Simulation summary

We ran PBEsol ΔSCF on r2SCAN+rVV10 geometries on an N atom (bonded to 2 C and Si, and to Cu of the surface) of intact adsorbed SiMe3(NMe2) on bare Cu(111) (coverage 1.14 per nm²) (remark: its lab check passed, but had no case like this; the hole is probably overscreened in this small cell) and found that its core-level N 1s binding energy (from the Fermi level, calibrated to one measured line) is 399.06 eV.
We ran r2SCAN ΔSCF on r2SCAN+rVV10 geometries on an N atom (in a molecule with no bond to the surface; bonded to 2 C and Si; accepting an H bond from O) of intact adsorbed trimethyl(pyrrolidino)silane on amorphous SiO$_{2}$ with a surface OH density of 4.1 nm⁻² (areal coverage of 0.69 per square nanometer) (remark: its lab check passed, but had no case like this; one small patch, and a learned potential made the glass; the surface is metastable, as it has a lower form; at best metastable, as a reacted form is lower) and found that its core-level N 1s binding energy (from the vacuum level of the adsorbate-free surface, calibrated to one measured line) is 404.23 eV.
We ran PBEsol ΔSCF on r2SCAN+rVV10 geometries on an N atom (bonded to 3 H, and to Hf of the surface; donating an H bond to O) of intact adsorbed NH3 on hydroxylated monoclinic HfO$_{2}$ ($\bar{1}$11) facet with 2.3 terminal OH and 2.3 μ-OH groups per nm² (areal coverage of 0.76 per square nanometer) (remark: its lab check passed, but had no case like this) and found that its core-level N 1s binding energy (from the vacuum level of the adsorbate-free surface, calibrated to one measured line) is 404.99 eV.
We ran HSE06 ΔSCF on r2SCAN+rVV10 geometries on a surface N atom (bonded to 2 H and Si, and to C of the adsorbate; 1.1 Å below the adsorbate-free surface's top heavy atom) beside reacted benzaldehyde (inserted into a surface Si-N bond) on amorphous Si3N4 with 4.3 NH2 and 4.3 NH per nm² (coverage 0.86 per nm²) (remark: its lab check passed, but had no case like this; one small patch, and a learned potential made the glass; the surface is metastable, as it has a lower form; other products may be lower) and found that its core-level N 1s binding energy (from the vacuum level of the adsorbate-free surface, calibrated to one measured line) is 404.33 eV and its core-level N 1s binding-energy shift (relative to the substrate's own line) is 3.26 eV.
We ran r2SCAN ΔSCF on r2SCAN+rVV10 geometries on an N atom (bonded to 3 Si, and to Mg of the surface) of intact adsorbed trisilylamine on bare, unpassivated (100) MgO (areal coverage of 0.71 per square nanometer) (remark: its lab check passed, but had no case like this; at best metastable, as a reacted form is lower) and found that its core-level N 1s binding energy (from the vacuum level of the adsorbate-free surface, calibrated to one measured line) is 402.33 eV.
We ran r2SCAN ΔSCF on r2SCAN+rVV10 geometries on an N atom (in C2H6N; bonded to 2 C, and to Si of the surface) of the adsorbed product of the step SiMe3(NMe2) → SiMe3* + NMe2* on unpassivated silicon (100) in the p(2×2) tilted-dimer structure (areal coverage of 0.85 per square nanometer) (remark: its lab check passed, but had no case like this; the product may have lower forms) and found that its core-level N 1s binding energy (from the vacuum level of the adsorbate-free surface, calibrated to one measured line) is 403.09 eV.
We ran RPBE ΔSCF on r2SCAN+rVV10 geometries on a surface N atom (bonded to 5 Ti, and to Hf of the adsorbate; level with the adsorbate-free surface's top heavy atom) beside intact adsorbed Hf(OMe)4 on bare, unpassivated (100) TiN (areal coverage of 0.86 per square nanometer) (remark: its lab check passed, but had no case like this) and found that its core-level N 1s binding energy (from the Fermi level, calibrated to one measured line) is 397.61 eV and its core-level N 1s binding-energy shift (relative to the substrate's own line) is 0.39 eV.
We ran r2SCAN ΔSCF on an N atom (bonded to 5 Ti at 2.05 to 2.18 Å; 3.4 Å from the defect's centre; in the electrode's outer plane) at Mg on Hf's site (3.1 Å into the amorphous HfO2 from the electrode's outer plane) in a stack of amorphous HfO$_{2}$ layer between (001)-oriented TiN electrodes with an additional 5.2 oxygen atoms per square nanometre (remark: atoms' shifts narrowly missed their lab check; one small model of the interface; the stack has a lower, rebuilt form) and found that its core-level N 1s binding energy (from the Fermi level, calibrated to one measured line) is 396.31 eV and its core-level N 1s binding-energy shift (relative to the mean line inside the electrode without the defect) is -0.98 eV.
We ran PBEsol ΔSCF on r2SCAN+rVV10 geometries on an N atom (bonded to 2 C and Si, and to Al of the surface) of intact adsorbed SiMe3(NMe2) on amorphous Al$_{2}$O$_{3}$ with a surface OH density of 7.2 nm⁻² (areal coverage of 0.90 per square nanometer) (remark: its lab check passed, but had no case like this; one small patch, and a learned potential made the glass; the surface is metastable, as it has a lower form) and found that its core-level N 1s binding energy (from the vacuum level of the adsorbate-free surface, calibrated to one measured line) is 404.97 eV.
When an N atom (in C6H18HfN3; bonded to 2 C and Hf; accepting an H bond from O; one of 3 alike) of the adsorbed product of the step O-H* + Hf(NMe2)4 → O-Hf(NMe2)3* + HNMe2 on GaAs(110), with one OH on each top Ga and one H on each top As (coverage 0.74 per nm²) is calculated with r2SCAN ΔSCF on r2SCAN+rVV10 geometries (remark: its lab check passed, but had no case like this; the surface is metastable, as it has a lower form; the product may have lower forms), the core-level N 1s binding energy (from the vacuum level of the adsorbate-free surface, calibrated to one measured line) is 402.38 eV.
We ran r2SCAN ΔSCF on r2SCAN+rVV10 geometries on an N atom (bonded to 2 N, and to Si of the surface) of intact adsorbed benzotriazole on clean (010)-oriented NiSi surface (Pnma convention, b shorter than a and c) (areal coverage of 0.89 per square nanometer) (remark: its lab check passed, but had no case like this; the thin slab distorts; the surface is metastable, as it has a lower form) and found that its core-level N 1s binding energy (from the Fermi level, calibrated to one measured line) is 399.46 eV.
When an N atom (in C2H6N; bonded to 2 C, and to 2 Rh of the surface) of the adsorbed product of the step Hf(NMe2)4 → Hf(NMe2)3* + NMe2* on bare Rh(111) slab (areal coverage of 1.01 per square nanometer) is calculated with PBEsol ΔSCF on r2SCAN+rVV10 geometries (remark: its lab check passed, but had no case like this; the product may have lower forms), the core-level N 1s binding energy (from the Fermi level, calibrated to one measured line) is 398.67 eV.
We ran HSE06 ΔSCF on r2SCAN+rVV10 geometries on a surface N atom (bonded to 3 Al, and to Si of the adsorbate; 0.1 Å above the adsorbate-free surface's top heavy atom) beside reacted SiH(NMe2)3 (split into C4H13N2Si (on Al and N) and C2H6N (on Al)) on bare, unpassivated (10$\bar{1}$0) AlN (areal coverage of 1.08 per square nanometer) (remark: its lab check passed, but had no case like this; other products may be lower) and found that its core-level N 1s binding energy (from the vacuum level of the adsorbate-free surface, calibrated to one measured line) is 402.01 eV and its core-level N 1s binding-energy shift (relative to the substrate's own line) is 0.89 eV.
When an N atom (in C9H24N3Zr; bonded to 2 C and Zr) of the adsorbed product of the step O-H* + Zr(NEtMe)4 → O-Zr(NEtMe)3* + HNEtMe on hydroxylated monoclinic ZrO$_{2}$ ($\bar{1}$11) facet with 4.5 μ-OH groups per nm² (areal coverage of 0.75 per square nanometer) is calculated with HSE06 ΔSCF on r2SCAN+rVV10 geometries (remark: its lab check passed, but had no case like this; the product may have lower forms), the core-level N 1s binding energy (from the vacuum level of the adsorbate-free surface, calibrated to one measured line) is 402.12 eV.
We ran PBEsol ΔSCF on r2SCAN+rVV10 geometries on an N atom (in C6H18N3Si; bonded to 2 C and Si; one of 2 alike) of reacted SiH(NMe2)3 (split into C6H18N3Si (on O and Zn) and H (on Ga)) on bare a-InGaZnO$_{4}$ (areal coverage of 0.86 per square nanometer) (remark: its lab check passed, but had no case like this; one small patch, and a learned potential made the glass; other products may be lower) and found that its core-level N 1s binding energy (from the vacuum level of the adsorbate-free surface, calibrated to one measured line) is 404.44 eV.
We ran HSE06 ΔSCF on r2SCAN+rVV10 geometries on an N atom (bonded to 2 H and C) of gaseous ethylamine (EtNH2) (single molecule in vacuum) and found that its core-level N 1s binding energy (from the vacuum level, calibrated to one measured line) is 404.89 eV and its core-level N 1s binding-energy shift (relative to N bonded to 3 H in gaseous NH3) is -0.63 eV.
When an N atom (bonded to H and 2 C, and to Ir of the surface) of intact adsorbed pyrrole on Ir(111), with a quarter layer of O in fcc hollows (2×2) (coverage 0.98 per nm²) is calculated with r2SCAN ΔSCF on r2SCAN+rVV10 geometries (remark: its lab check passed, but had no case like this; a bond of the surface opens), the core-level N 1s binding energy (from the Fermi level, calibrated to one measured line) is 399.46 eV.
When an N atom (bonded to 1 H at 1.01 Å and 2 Si at 1.69 to 1.71 Å; 0.3 Å into the amorphous SiO2 from the interface) in a stack of nitrided SiO$_{2}$/Si(110) is calculated with r2SCAN ΔSCF on HSE06 geometries (remark: atoms' shifts narrowly missed their lab check; one small model of the interface), the core-level N 1s binding energy (from the valence band maximum of Si, calibrated to one measured line) is 397.09 eV.
We ran RPBE ΔSCF on r2SCAN+rVV10 geometries on an N atom (bonded to N, and to Ru of the surface) of intact adsorbed N2O on bare, unpassivated (110) RuAl (areal coverage of 1.00 per square nanometer) (remark: its lab check passed, but had no case like this; at best metastable, as a reacted form is lower) and found that its core-level N 1s binding energy (from the Fermi level, calibrated to one measured line) is 397.63 eV.
When an N atom (in C6H18HfN3; bonded to 2 C and Hf) of the adsorbed product of the step Hf(NMe2)4 → Hf(NMe2)3* + NMe2* on bare Ru(0001) slab (areal coverage of 0.99 per square nanometer) is calculated with RPBE ΔSCF on r2SCAN+rVV10 geometries (remark: its lab check passed, but had no case like this; the product may have lower forms; the hole is probably overscreened in this small cell), the core-level N 1s binding energy (from the Fermi level, calibrated to one measured line) is 398.04 eV.
We ran RPBE ΔSCF on r2SCAN+rVV10 geometries on an N atom (bonded to N, and to Si and Co of the surface) of intact adsorbed N2O on clean Si-Co-Si trilayer-terminated CoSi$_{2}$(111) (areal coverage of 0.91 per square nanometer) (remark: its lab check passed, but had no case like this; at best metastable, as a reacted form is lower) and found that its core-level N 1s binding energy (from the Fermi level, calibrated to one measured line) is 398.51 eV.
When an N atom (bonded to 2 N, and to 2 Mo of the surface) of intact adsorbed benzotriazole on Mo(110)-(2×1) with 0.5 ML of O in threefold hollow sites (areal coverage of 0.89 per square nanometer) is calculated with PBEsol ΔSCF on r2SCAN+rVV10 geometries (remark: its lab check passed, but had no case like this), the core-level N 1s binding energy (from the Fermi level, calibrated to one measured line) is 400.25 eV.